{"formula": "amorphous InGaZnO4 (cooled at 270 K/ps)", "case": "In atom (bonded to 6 O; 3.76 Å from the defect) at interstitial H (charge -1; as H on metal; nearest metals Zn at 1.7 Å, In at 1.8 Å, Ga at 3.0 Å, Zn at 3.0 Å and Ga at 3.5 Å)", "xc": "DFT-r2SCAN", "remark": "not checked against measurements; a learned potential made the glass; usually not the lowest form at this charge; without the cell's charged background, about 0.2 eV higher per unit of positive charge; with the core hole its sign may differ", "initial-state contribution to the In 1s binding energy shift from the average over In atoms in the defect-free film [eV]": -0.33, "In 1s BE shift (initial state only, same atom, defective minus pristine) [eV]": -0.07}